Crystal	Space group	Case	Method	Remark	Result
InGaZnO4 (IGZO)	P2/m	N replacing O complexed with Li replacing Zn, Ga and Zn ordered in rows, charge -1, spin 1/2, on the O site with 2 Ga and 2 Zn at a mean 2.03 Å, about Cs symmetry, nucleus: O with 1 Ga at 2.00 Å and 3 In at 2.19 to 2.21 Å, 2.79 Å from the atom with the most spin, mean of 2 alike	r²SCAN on HSE06 geometries	in a test radical the isotropic part was over 25% off the all-electron value	isotropic ¹⁷O HFCC -8.12 MHz; electron–nuclear dipolar coupling constant T for ¹⁷O (A∥ = A_iso + 2T) -4.61 MHz
the product complex of the gas-phase reaction MoCl5 + SiH(OSiH3)3 → MoHCl4 + SiCl(OSiH3)3	-	doublet; second reactant: a molecular model of a hydride; surface modeled: silica	r²SCAN-D4//ωB97X-D3(BJ)	not checked against measurements	298 K enthalpy referenced to the isolated reactants -59.6 kJ/mol
amorphous In-Ga-Zn-O (In:Ga:Zn = 1:1:4)	-	O atom (bonded to 3 Zn; to 4 Zn without the defect; 3.34 Å from the defect) at an O vacancy holding one H (charge -1; as H on metal; the missing O was bonded to 1 Ga and 2 Zn; nearest metals Zn at 1.6 Å, Zn at 1.7 Å, Zn at 2.1 Å, Zn at 2.2 Å and Zn at 3.3 Å)	DFT-r2SCAN	such values missed their lab check; a learned potential made the glass; it may ionize in a larger cell; metals trap two of the electrons, and in HSE06 such forms are almost never as stable as charge +1; includes a lasting rearrangement of the glass	nuclear quadrupole coupling constant C_Q of ¹⁷O 4.34 MHz; electric field gradient asymmetry parameter 0.54
gaseous GeCl2(OMe2)	-	name: dichloro(dimethyl ether)germanium	ωB97M-V//ωB97X-D3(BJ)	-	energy change of the cation on relaxation from the neutral geometry -0.70 eV
[TiCl4(H2O)2] + Cl⁻ = [TiCl5(H2O)]⁻ + H2O in water	-	-	LC-ωPBE-D3(BJ)/SMD//B3LYP-D4 with no outer waters	the same calculation in ωB97M-V/SMD missed its lab check; the method's mean absolute error on like measurements is 8.8 log units	log K for binding at 25 °C 6.1
an adlayer of atomic Cl on Si/Ti-terminated Ti5Si3(0001)	-	1.44 nm² cell	optB88-vdW//rev-vdW-DF2	not checked against measurements; its magnetic state may differ from rev-vdW-DF2's	average formation energy per adsorbed species at 4.2 per square nanometre, relative to Cl2 in the gas phase -2.95 eV; average formation energy per adsorbed species at 5.6 per square nanometre, relative to Cl2 in the gas phase -2.71 eV; average formation energy per adsorbed species at 6.9 per square nanometre, relative to Cl2 in the gas phase -2.53 eV; average formation energy per adsorbed species at 8.3 per square nanometre, relative to Cl2 in the gas phase -2.38 eV
orthorhombic-phase Hf0.5Zr0.5O2 with TiN(111) top and bottom electrodes	-	Ti atom (bonded to 6 N at 2.11 to 2.14 Å; 2.4 Å into the electrode from the electrode's outer plane that the polarization points towards) in a stack	LAK ΔSCF on r²SCAN geometries	atoms' shifts narrowly missed their lab check; one small model of the interface; the stack's own moments are left out	Ti 2p3/2 CEBE (zero at EF, scale calibrated to one measured line) 455.01 eV; EB(Ti 2p) − mean EB(Ti 2p, electrode interior) 0.03 eV
cleavage of the Si-N bond in Si(NH2)(OH)2-NHSiH3 (a Si3N4 model cluster) by aqueous F⁻	-	3 extra explicit H2O, [etchant] = 1 M, associative pathway	PBE0-D3(BJ)/SMD//B3LYP-D4	this method missed its lab check	Gibbs free energy of the third intermediate (adduct) relative to the separated reactants at 25 °C 49.8 kJ/mol; relative free energy of the product complex (PC) at 25 °C, with the sum of the isolated reactants set to zero 1.2 kJ/mol